Calculated properties

With HSE06 ΔSCF on r2SCAN+rVV10 geometries, we obtain for a surface N atom (bonded to H and Si, and to Ge of the adsorbate; accepting an H bond from N; 0.1 Å below the adsorbate-free surface's top heavy atom) beside intact adsorbed GeCl4 on β-Si3N4(0001) with 6.0 NH2 and 6.0 NH per nm² (coverage 0.67 per nm²) (remark: its lab check passed, but had no case like this; a bond of the surface opens) a N 1s core-level binding energy (CLBE, from the surface's pre-adsorption vacuum level, aligned to one measured peak) of 401.33 eV and a N 1s chemical shift referenced to the substrate's own N 1s line of 0.90 eV. Calculations on the band of the rock of CH3 bonded to C (mixed with the skeletal bend at C bonded to three C and N; the 4th highest in wavenumber of 4 such; one mode per cell) at the reacting site after the step O-H* + Mo(NtBu)2(NMe2)2 → O-Mo(NtBu)2(NMe2)* + HNMe2 on α-cristobalite SiO2(101) with 4.9 single silanols per nm² (1.6 nm² cell) with r2SCAN+rVV10 (remark: such values missed their lab check in r2SCAN+rVV10; the product may have lower forms; less sure, as it couples to atoms that were held) yield a harmonic frequency of 569 cm^-1 and a harmonic wavenumber with deuterium substituted for hydrogen of 505 cm^-1. Calculations on the gas-phase ion-pair formation e⁻ + SiF2(NMe2) → SiF2⁻ + NMe2⁺ + e⁻ with r2SCAN-D4//ωB97X-D3(BJ) (remark: not checked against measurements; a ground state's spin is unsure; the ion is taken intact, though it has a lower isomer) yield a thermodynamic threshold energy at 0 K of 10.28 eV. Calculations on LiSr2Ge3 in Fddd (r2SCAN structure, axes a < b < c) with r2SCAN + Boltzmann transport with a constant relaxation time (remark: this method missed its lab check on Hall coefficients for a constant mean free path; its Fermi surface is small, so slight doping could change this greatly; so anisotropic that a polycrystal's value can lie far from the mean) yield a 295 K ordinary Hall coeff. (low field, B along a, − for electrons, + for holes) of 114 ×10⁻¹⁰ m³/C, a 295 K ordinary Hall coeff. (low field, B along b, − for electrons, + for holes) of 83.1 ×10⁻¹⁰ m³/C, an ordinary Hall resistivity per unit field ρH/B at 295 K for weak B along c (negative for electron-like conduction) of -134 ×10⁻¹⁰ m³/C and a direction-averaged ordinary low-field Hall coefficient RH at 295 K (negative for electrons) of 21.3 ×10⁻¹⁰ m³/C.